r²SCAN gives pyrite PtN2 a D_calc of 13.23 g cm⁻³, an E_compound − E_competing phases of 359 meV atom⁻¹ and an atomisation energy per atom of 4.74 eV per atom.
r²SCAN+rVV10 gives Na2ZrAl5Si2 in I4/mmm a D_calc of 2.84 g cm⁻³, an E_compound − E_competing phases of 162 meV atom⁻¹, an atomisation energy per atom of 3.79 eV per atom and an electronic DOS g(EF) of 0.44 per eV per atom.
r²SCAN+rVV10 gives Li2IrGa6As7 in C2 a D_calc of 5.82 g cm⁻³, an E_compound − E_competing phases of 197 meV atom⁻¹, an atomisation energy per atom of 3.48 eV per atom and an electronic DOS g(EF) of 0.32 per eV per atom.
r²SCAN+rVV10 predicts that AmTe in Fm-3m has a D_calc of 9.32 g cm⁻³, an E_compound − E_competing phases of -172 meV atom⁻¹, an atomisation energy per atom of 4.27 eV per atom and an electronic DOS g(EF) of 0.20 per eV per atom.